Computed values

Hf2ZrTiN4 in Cmmm, at 4 GPa; DFT (PBEsol); average DOS within approximately ±0.2 eV of the Fermi level 0.343 states/eV per atom
MnNiPI in P3m1; DFT (PBEsol); net spin moment 0.76 μB per atom
ordered In0.5Al0.5BN2 in P-6m2, constrained to the GaAlB2N4 lattice; rev-vdW-DF2; mean nearest-neighbor separation 1.681 angstrom; average nearest-neighbor distance at the 3-coordinate In site 1.681 angstrom
ZnSiSb2 in P4/mmm; DFT-LDA; calculated VBM–CBM gap 0.00 eV